DFT results

Mg3AsH [Pm-3m]; r2SCAN; cell volume per atom 16.6 Å3/atom
RhBe₅ [F4̄3m]; r2SCAN; cell volume per atom 8.7 Å3/atom